DFT results

NbNi₄P₂ in P4₂/mnm
functional: phonons alone in r²SCAN, at 300 K
electron mean free path λ at 300 K (r2SCAN, with any SOC correction): 3.3 nm
intrinsic (phonon-limited) resistivity ρ at 300 K: 55.51 μΩ·cm

Hf₃Tc₂Tl in P4/mmm
functional: the Boltzmann equation for a metal (on r²SCAN's electron-phonon coupling, with PBEsol's spin-orbit correction)
electron mean free path λ at 300 K (r2SCAN, with any SOC correction): 8.4 nm
intrinsic (phonon-limited) resistivity ρ at 300 K: 27.18 μΩ·cm
electrical resistivity of a square nanowire 8 nm wide at 300 K (r2SCAN, with any SOC correction): 40.1 μΩ·cm
electron Drude lifetime τD at T = 300 K from r2SCAN, with spin–orbit correction if any: 13.0 fs
resistivity along the most resistive direction divided by that along the least resistive (r²SCAN, any spin-orbit correction included): 2.63
phonon-limited resistivity at 300 K along the most conductive direction (r2SCAN, with any spin-orbit correction): 21.56 μΩ·cm

Sc₄S₃ in Cmmm
functional: phonons alone in r²SCAN, at 300 K
electron mean free path λ at 300 K (r2SCAN, with any SOC correction): 5.2 nm
intrinsic (phonon-limited) resistivity ρ at 300 K: 47.00 μΩ·cm

HfGeS in P4/nmm
functional: the Boltzmann equation for a metal (on r²SCAN's electron-phonon coupling, with PBEsol's spin-orbit correction)
electron mean free path λ at 300 K (r2SCAN, with any SOC correction): 16.3 nm
phonon contribution to the electrical resistivity at 300 K at the r2SCAN level, with any spin-orbit coupling (SOC) correction included: 26.12 μΩ·cm
electrical resistivity of a square nanowire 8 nm wide at 300 K (r2SCAN, with any SOC correction): 60.7 μΩ·cm
electron Drude lifetime τD at T = 300 K from r2SCAN, with spin–orbit correction if any: 26.6 fs
electrical resistivity anisotropy ratio (max/min): 9.12
lowest principal resistivity ρ_min at 300 K (phonon scattering only): 18.37 μΩ·cm

rock-salt yttrium monoarsenide in Fm-3m
functional: phonons alone in r²SCAN, at 300 K
electron mean free path λ at 300 K (r2SCAN, with any SOC correction): 30.5 nm
phonon contribution to the electrical resistivity at 300 K at the r2SCAN level, with any spin-orbit coupling (SOC) correction included: 35.57 μΩ·cm

PaZr in Pmmn
functional: the Boltzmann equation for a metal (on r²SCAN's electron-phonon coupling, with PBEsol's spin-orbit correction)
electron mean free path λ at 300 K (r2SCAN, with any SOC correction): 2.6 nm
phonon contribution to the electrical resistivity at 300 K at the r2SCAN level, with any spin-orbit coupling (SOC) correction included: 65.79 μΩ·cm
electrical resistivity of a square nanowire 8 nm wide at 300 K (r2SCAN, with any SOC correction): 61.4 μΩ·cm
electron Drude lifetime τD at T = 300 K from r2SCAN, with spin–orbit correction if any: 8.8 fs
resistivity along the most resistive direction divided by that along the least resistive (r²SCAN, any spin-orbit correction included): 2.05
phonon-limited resistivity at 300 K along the most conductive direction (r2SCAN, with any spin-orbit correction): 52.32 μΩ·cm

C15 ScAl₂
functional: phonons alone in r²SCAN, at 300 K
electron mean free path λ at 300 K (r2SCAN, with any SOC correction): 9.4 nm
phonon contribution to the electrical resistivity at 300 K at the r2SCAN level, with any spin-orbit coupling (SOC) correction included: 16.14 μΩ·cm

Os₂Al₃ in I4/mmm
functional: the Boltzmann equation for a metal (on r²SCAN's electron-phonon coupling, with PBEsol's spin-orbit correction)
electron mean free path λ at 300 K (r2SCAN, with any SOC correction): 8.1 nm
phonon contribution to the electrical resistivity at 300 K at the r2SCAN level, with any spin-orbit coupling (SOC) correction included: 22.01 μΩ·cm
electrical resistivity of a square nanowire 8 nm wide at 300 K (r2SCAN, with any SOC correction): 30.0 μΩ·cm
Drude relaxation time at 300 K: 15.4 fs
resistivity along the most resistive direction divided by that along the least resistive (r²SCAN, any spin-orbit correction included): 3.90
phonon-limited resistivity at 300 K along the most conductive direction (r2SCAN, with any spin-orbit correction): 16.56 μΩ·cm

LaRhP in I41md
functional: phonons alone in r²SCAN, at 300 K
electron mean free path λ at 300 K (r2SCAN, with any SOC correction): 3.1 nm
intrinsic (phonon-limited) resistivity ρ at 300 K: 71.68 μΩ·cm

ScZrN in P-6m2
functional: phonons alone in r²SCAN, at 300 K
electron mean free path λ at 300 K (r2SCAN, with any SOC correction): 10.0 nm
intrinsic (phonon-limited) resistivity ρ at 300 K: 48.06 μΩ·cm

tin sesquiselenide in P-3m1
functional: the Boltzmann equation for a metal (on r²SCAN's electron-phonon coupling, with PBEsol's spin-orbit correction)
electron mean free path λ at 300 K (r2SCAN, with any SOC correction): 3.8 nm
intrinsic (phonon-limited) resistivity ρ at 300 K: 125.86 μΩ·cm
electrical resistivity of a square nanowire 8 nm wide at 300 K (r2SCAN, with any SOC correction): 141.2 μΩ·cm
electron Drude lifetime τD at T = 300 K from r2SCAN, with spin–orbit correction if any: 6.0 fs
resistivity along the most resistive direction divided by that along the least resistive (r²SCAN, any spin-orbit correction included): 1.77
phonon-limited resistivity at 300 K along the most conductive direction (r2SCAN, with any spin-orbit correction): 107.65 μΩ·cm

beta-molybdenum digermanide in I4/mmm
functional: phonons alone in r²SCAN, at 300 K
electron mean free path λ at 300 K (r2SCAN, with any SOC correction): 22.6 nm
phonon contribution to the electrical resistivity at 300 K at the r2SCAN level, with any spin-orbit coupling (SOC) correction included: 27.13 μΩ·cm

Co₂Al₂Si in P-3m1
functional: phonons alone in r²SCAN, at 300 K
electron mean free path λ at 300 K (r2SCAN, with any SOC correction): 9.3 nm
intrinsic (phonon-limited) resistivity ρ at 300 K: 11.83 μΩ·cm

Ti₆Ga₂H in Fm-3m
functional: phonons alone in r²SCAN, at 300 K
electron mean free path λ at 300 K (r2SCAN, with any SOC correction): 3.9 nm
intrinsic (phonon-limited) resistivity ρ at 300 K: 52.07 μΩ·cm

LaRh₂B₂C in I4/mmm
functional: phonons alone in r²SCAN, at 300 K
electron mean free path λ at 300 K (r2SCAN, with any SOC correction): 10.0 nm
intrinsic (phonon-limited) resistivity ρ at 300 K: 15.79 μΩ·cm

V₅Ga₂C₃ in R-3m
functional: phonons alone in r²SCAN, at 300 K
electron mean free path λ at 300 K (r2SCAN, with any SOC correction): 6.7 nm
intrinsic (phonon-limited) resistivity ρ at 300 K: 22.83 μΩ·cm

Ta₅Se₂ in I4/mmm
functional: the Boltzmann equation for a metal (on r²SCAN's electron-phonon coupling, with PBEsol's spin-orbit correction)
electron mean free path λ at 300 K (r2SCAN, with any SOC correction): 3.0 nm
phonon contribution to the electrical resistivity at 300 K at the r2SCAN level, with any spin-orbit coupling (SOC) correction included: 67.83 μΩ·cm
electrical resistivity of a square nanowire 8 nm wide at 300 K (r2SCAN, with any SOC correction): 58.7 μΩ·cm
electron Drude lifetime τD at T = 300 K from r2SCAN, with spin–orbit correction if any: 6.7 fs
electrical resistivity anisotropy ratio (max/min): 7.64
lowest principal resistivity ρ_min at 300 K (phonon scattering only): 48.18 μΩ·cm

Th2Pd in I4/mcm
functional: the Boltzmann equation for a metal (on r²SCAN's electron-phonon coupling, with PBEsol's spin-orbit correction)
electron mean free path λ at 300 K (r2SCAN, with any SOC correction): 2.8 nm
intrinsic (phonon-limited) resistivity ρ at 300 K: 64.44 μΩ·cm
electrical resistivity of a square nanowire 8 nm wide at 300 K (r2SCAN, with any SOC correction): 89.0 μΩ·cm
electron Drude lifetime τD at T = 300 K from r2SCAN, with spin–orbit correction if any: 6.7 fs
resistivity along the most resistive direction divided by that along the least resistive (r²SCAN, any spin-orbit correction included): 1.11
phonon-limited resistivity at 300 K along the most conductive direction (r2SCAN, with any spin-orbit correction): 62.31 μΩ·cm

W in Im-3m
functional: the Boltzmann equation for a metal (on r²SCAN's electron-phonon coupling, with PBEsol's spin-orbit correction)
electron mean free path λ at 300 K (r2SCAN, with any SOC correction): 22.0 nm
intrinsic (phonon-limited) resistivity ρ at 300 K: 5.21 μΩ·cm
electrical resistivity of a square nanowire 8 nm wide at 300 K (r2SCAN, with any SOC correction): 19.9 μΩ·cm
electron Drude lifetime τD at T = 300 K from r2SCAN, with spin–orbit correction if any: 20.5 fs
resistivity along the most resistive direction divided by that along the least resistive (r²SCAN, any spin-orbit correction included): 1.00
phonon-limited resistivity at 300 K along the most conductive direction (r2SCAN, with any spin-orbit correction): 5.21 μΩ·cm
experimental value: resistivity = 5.3 μΩ cm

4H-Ag in P63/mmc
functional: phonons alone in r²SCAN, at 300 K
electron mean free path λ at 300 K (r2SCAN, with any SOC correction): 45.4 nm
phonon contribution to the electrical resistivity at 300 K at the r2SCAN level, with any spin-orbit coupling (SOC) correction included: 1.96 μΩ·cm

LaNi₃Rh₂ in Cmmm
functional: phonons alone in r²SCAN, at 300 K
electron mean free path λ at 300 K (r2SCAN, with any SOC correction): 4.2 nm
phonon contribution to the electrical resistivity at 300 K at the r2SCAN level, with any spin-orbit coupling (SOC) correction included: 25.30 μΩ·cm

Pd₂PtAg in Cmmm
functional: the Boltzmann equation for a metal (on r²SCAN's electron-phonon coupling, with PBEsol's spin-orbit correction)
electron mean free path λ at 300 K (r2SCAN, with any SOC correction): 8.2 nm
phonon contribution to the electrical resistivity at 300 K at the r2SCAN level, with any spin-orbit coupling (SOC) correction included: 11.92 μΩ·cm
electrical resistivity of a square nanowire 8 nm wide at 300 K (r2SCAN, with any SOC correction): 14.5 μΩ·cm
electron Drude lifetime τD at T = 300 K from r2SCAN, with spin–orbit correction if any: 13.1 fs
electrical resistivity anisotropy ratio (max/min): 1.49
lowest principal resistivity ρ_min at 300 K (phonon scattering only): 9.63 μΩ·cm

TiV₅C₆ in C2/m
functional: phonons alone in r²SCAN, at 300 K
electron mean free path λ at 300 K (r2SCAN, with any SOC correction): 2.1 nm
phonon contribution to the electrical resistivity at 300 K at the r2SCAN level, with any spin-orbit coupling (SOC) correction included: 45.08 μΩ·cm

CaNi₃Zn₂ in P6/mmm
functional: phonons alone in r²SCAN, at 300 K
electron mean free path λ at 300 K (r2SCAN, with any SOC correction): 10.5 nm
phonon contribution to the electrical resistivity at 300 K at the r2SCAN level, with any spin-orbit coupling (SOC) correction included: 11.26 μΩ·cm

NiRhAs in P4/nmm
functional: phonons alone in r²SCAN, at 300 K
electron mean free path λ at 300 K (r2SCAN, with any SOC correction): 22.5 nm
phonon contribution to the electrical resistivity at 300 K at the r2SCAN level, with any spin-orbit coupling (SOC) correction included: 13.54 μΩ·cm

Sr4Pd5PtP6 in Immm
functional: the Boltzmann equation for a metal (on r²SCAN's electron-phonon coupling, with PBEsol's spin-orbit correction)
electron mean free path λ at 300 K (r2SCAN, with any SOC correction): 5.4 nm
phonon contribution to the electrical resistivity at 300 K at the r2SCAN level, with any spin-orbit coupling (SOC) correction included: 67.37 μΩ·cm
electrical resistivity of a square nanowire 8 nm wide at 300 K (r2SCAN, with any SOC correction): 69.7 μΩ·cm
Drude relaxation time at 300 K: 9.0 fs
resistivity along the most resistive direction divided by that along the least resistive (r²SCAN, any spin-orbit correction included): 2.56
phonon-limited resistivity at 300 K along the most conductive direction (r2SCAN, with any spin-orbit correction): 53.55 μΩ·cm

CaZrAs₂ in R-3m
functional: phonons alone in r²SCAN, at 300 K
electron mean free path λ at 300 K (r2SCAN, with any SOC correction): 13.6 nm
phonon contribution to the electrical resistivity at 300 K at the r2SCAN level, with any spin-orbit coupling (SOC) correction included: 49.10 μΩ·cm

ZrSnTe in P4/nmm
functional: the Boltzmann equation for a metal (on r²SCAN's electron-phonon coupling, with PBEsol's spin-orbit correction)
electron mean free path λ at 300 K (r2SCAN, with any SOC correction): 14.0 nm
phonon contribution to the electrical resistivity at 300 K at the r2SCAN level, with any spin-orbit coupling (SOC) correction included: 37.14 μΩ·cm
electrical resistivity of a square nanowire 8 nm wide at 300 K (r2SCAN, with any SOC correction): 73.3 μΩ·cm
Drude relaxation time at 300 K: 35.98 fs
resistivity along the most resistive direction divided by that along the least resistive (r²SCAN, any spin-orbit correction included): 9.21
phonon-limited resistivity at 300 K along the most conductive direction (r2SCAN, with any spin-orbit correction): 26.10 μΩ·cm

Ta₂V₃Mn in R-3m
functional: the Boltzmann equation for a metal (on r²SCAN's electron-phonon coupling, with PBEsol's spin-orbit correction)
electron mean free path λ at 300 K (r2SCAN, with any SOC correction): 13.3 nm
phonon contribution to the electrical resistivity at 300 K at the r2SCAN level, with any spin-orbit coupling (SOC) correction included: 14.01 μΩ·cm
electrical resistivity of a square nanowire 8 nm wide at 300 K (r2SCAN, with any SOC correction): 24.2 μΩ·cm
electron Drude lifetime τD at T = 300 K from r2SCAN, with spin–orbit correction if any: 23.2 fs
resistivity along the most resistive direction divided by that along the least resistive (r²SCAN, any spin-orbit correction included): 1.30
phonon-limited resistivity at 300 K along the most conductive direction (r2SCAN, with any spin-orbit correction): 11.85 μΩ·cm

HfZr in P-6m2
functional: the Boltzmann equation for a metal (on r²SCAN's electron-phonon coupling, with PBEsol's spin-orbit correction)
electron mean free path λ at 300 K (r2SCAN, with any SOC correction): 4.5 nm
phonon contribution to the electrical resistivity at 300 K at the r2SCAN level, with any spin-orbit coupling (SOC) correction included: 39.73 μΩ·cm
electrical resistivity of a square nanowire 8 nm wide at 300 K (r2SCAN, with any SOC correction): 54.6 μΩ·cm
Drude relaxation time at 300 K: 8.4 fs
resistivity along the most resistive direction divided by that along the least resistive (r²SCAN, any spin-orbit correction included): 1.18
phonon-limited resistivity at 300 K along the most conductive direction (r2SCAN, with any spin-orbit correction): 37.71 μΩ·cm

Pd₄SnSb₃ in Imm2
functional: the Boltzmann equation for a metal (on r²SCAN's electron-phonon coupling, with PBEsol's spin-orbit correction)
electron mean free path λ at 300 K (r2SCAN, with any SOC correction): 7.5 nm
phonon contribution to the electrical resistivity at 300 K at the r2SCAN level, with any spin-orbit coupling (SOC) correction included: 18.83 μΩ·cm
electrical resistivity of a square nanowire 8 nm wide at 300 K (r2SCAN, with any SOC correction): 32.0 μΩ·cm
electron Drude lifetime τD at T = 300 K from r2SCAN, with spin–orbit correction if any: 8.0 fs
electrical resistivity anisotropy ratio (max/min): 1.36
lowest principal resistivity ρ_min at 300 K (phonon scattering only): 16.91 μΩ·cm

Ca₄Mg₃In in R-3m
functional: phonons alone in r²SCAN, at 300 K
electron mean free path λ at 300 K (r2SCAN, with any SOC correction): 8.1 nm
phonon contribution to the electrical resistivity at 300 K at the r2SCAN level, with any spin-orbit coupling (SOC) correction included: 18.58 μΩ·cm